MACE-MPA-0 (machine-learned potential) gives lanthanum bismuth telluride (La2BiTe) (R-3m, rhombohedral) a bulk modulus B_0 of 49 GPa.
DFT-HSE06 predicts that the (111) face of V-Pd compound VPd3 (Pm-3m, cubic) (4.4-Å-thick slab) has a total magnetic moment per atom of 0.55 μB per atom.
HSE12s predicts that Ta3Mo (P4/nmm) has a computed band gap of 0.00 eV.
DFT-PBEsol gives the Li-Cd-La-Pd compound LiCd2La3Pd3 (Amm2, orthorhombic) a volume of 22.7 Å3/atom.
DFT-PBEsol predicts that YCoIr4 (Cmmm) has a ρ_calc of 15.80 g/cm^3, an average nearest-neighbour interatomic distance of 2.569 Å, a unit cell dimension a of 5.287 Å, a cell parameter along the b axis of 8.664 Å, a lattice constant c of 4.207 Å and a mean interatomic distance between cobalt and its 6 nearest neighbouring atoms of 2.490 Å.
TM gives an Ir-on-Si substitution (site 1 of 3) in β′-Mg9Si5 (substituted fraction x = 1/10) a mean density of states in a window of roughly ±0.4 eV centred on E_F of 0.271 states/eV per atom.
vdW-DF3-opt2 gives Sr2SiF8 (C2/m) a conduction-band effective mass of 0.56 m₀.
BEEF-vdW gives the (10-10) surface of Ca6PdBi2 (P-62m) (14.5 Å film) a mean density of states in a window of roughly ±0.2 eV centred on E_F of 0.595 states/eV per atom.
DFT-r2SCAN gives a (100)-oriented CsK2AsO4 surface (I-42m, tetragonal) (12.7-Å-thick slab) a γ_surf of 0.36 J m⁻².
HSE12s gives a neutral Ni vacancy in HfNiP (Pnma) (24-atom cell) a mean density of states in a window of roughly ±0.4 eV centred on E_F of 0.340 states/eV per atom.
DFT-PBEsol predicts that Al6PAs5 (C2) (remark: without LO-TO splitting) has a top zone-centre optical mode of 406 cm^-1.
DFT-r2SCAN gives the (100) surface of LaMnTiGe2 (I-4m2) (8.1 Å film) (remark: doubtful) a total magnetic moment per atom of 0.37 μB per atom.